Computed values

According to linear response in r2SCAN, MgOSc3 [Pm-3m, no. 221] has an electron-phonon coupling constant of 0.21.
According to linear response in PBEsol, orthorhombic GePt has an electron-phonon coupling constant of 0.34.
According to linear response in r2SCAN, C3Nb2Ti2 [C2/m, no. 12] has an electron-phonon coupling constant of 0.32.
At the linear response in r2SCAN level, In2Se [P-3m1, no. 164] shows an electron-phonon coupling constant of 0.70.
At the linear response in r2SCAN level, ordered Hf0.75Ti0.25N [R-3m, no. 166] shows an electron-phonon coupling constant of 0.86.
According to linear response in r2SCAN, LiS4Sc3 [Cmmm, no. 65] has an electron-phonon coupling constant of 0.41.
At the linear response in r2SCAN level, N5ScZr4 [I4/m, no. 87] shows an electron-phonon coupling constant of 0.65.
At the linear response in r2SCAN level, Ti3InO [Cmcm] shows an electron-phonon coupling constant of 0.33.